First-principles data

| Crystal | Symmetry | Case | Functional | Remark | Result |
|---|---|---|---|---|---|
| monoclinic hafnium oxide | - | complex of Hf-site Sc and Hf-site Sc, lowest-energy structure taken separately for each charge | DD-r2SCAN | not checked against measurements | lowest principal value of the elastic dipole (positive if it expands the crystal) (charge 0) -4.0 eV; middle principal value of the elastic dipole (positive if it expands the crystal) (charge 0) 0.3 eV; highest principal value of the elastic dipole (positive if it expands the crystal) (charge 0) 5.4 eV |
| rutile tin dioxide | - | complex of Sn-site Al and Sn-site Nb, lowest-energy structure taken separately for each charge | DFT-HSE06 | the supercell may bias an open shell's anisotropy; not checked against measurements | lowest principal value of the elastic dipole (positive if it expands the crystal) (charge +1, Fermi level at the valence band top) -17.0 eV; middle principal value of the elastic dipole (positive if it expands the crystal) (charge +1, Fermi level at the valence band top) -16.7 eV; highest principal value of the elastic dipole (positive if it expands the crystal) (charge +1, Fermi level at the valence band top) -3.3 eV |
| rhombohedral LaAlO3 | R-3c | Cr on Al's site, in its lowest form at each charge | DFT-HSE06 | rough, as the host's stress is far from linear; the supercell may bias an open shell's anisotropy; not checked against measurements | lowest principal value of the elastic dipole (positive if it expands the crystal) (charge +1, Fermi level at the valence band top) 0.9 eV; middle principal value of the elastic dipole (positive if it expands the crystal) (charge +1, Fermi level at the valence band top) 2.3 eV; highest principal value of the elastic dipole (positive if it expands the crystal) (charge +1, Fermi level at the valence band top) 3.5 eV |